Calculated properties

According to PBEsol, GaZn$_{3}$Ni$_{3}$Sb (space group Amm2, no. 38) (+2.4% biaxial strain in the (001) plane) has a mean density of states in a window of roughly ±0.2 eV centred on E$_{F}$ of 0.400 states/eV per atom, a ΔE vs. the undeformed cell of 6.408 meV/atom and an average in-plane stress (tensile positive) of 3.411 GPa. According to GFN1-xTB (tight binding), Si$_{7}$C (space group Amm2, no. 38) (-3.6% biaxial strain in the (001) plane) has a mean density of states in a window of roughly ±0.2 eV centred on E$_{F}$ of 0.155 states/eV per atom, a ΔE vs. the undeformed cell of 23.39 meV/atom and an average in-plane stress (tensile positive) of -5.589 GPa. According to LDA, ScB$_{3}$N$_{4}$ (space group P$\bar{6}$m2, no. 187) has a mean density of states in a window of roughly ±0.2 eV centred on E$_{F}$ of 0.147 states/eV per atom. According to PBE, Hf3NbN4 (space group C2/m) (-2.4% biaxial strain in the (010) plane) has a mean density of states in a window of roughly ±0.2 eV centred on E$_{F}$ of 0.326 states/eV per atom, a ΔE vs. the undeformed cell of 22.82 meV/atom and an average in-plane stress (tensile positive) of -13.44 GPa. At the PBE level, TaWS2Se2 (space group P3m1) (-1.5% biaxial strain in the (0001) plane) shows a mean density of states in a window of roughly ±0.2 eV centred on E$_{F}$ of 0.433 states/eV per atom. At the PBEsol level, SnGe$_{2}$Si$_{5}$ (space group P3m1, no. 156) (at 6 GPa) shows a mean density of states in a window of roughly ±0.2 eV centred on E$_{F}$ of 0.131 states/eV per atom. According to PBE+D3(BJ), 3R-niobium(IV) sulfide (space group R3m, no. 160) has a mean density of states in a window of roughly ±0.2 eV centred on E$_{F}$ of 0.859 states/eV per atom, a mean Fermi speed of 2.490 10⁵ m/s, an isotropic shear modulus μ (Hill approximation) of 31.58 GPa, a polycrystalline Young's modulus (Hill) of 79.86 GPa, an elastic tensor component C$_{11}$ of 184.9 GPa and an elastic tensor component C$_{12}$ of 62.28 GPa. At the PBEsol level, Ti$_{2}$NF$_{2}$I (space group Pmmm, no. 47) shows a mean density of states in a window of roughly ±0.2 eV centred on E$_{F}$ of 0.373 states/eV per atom.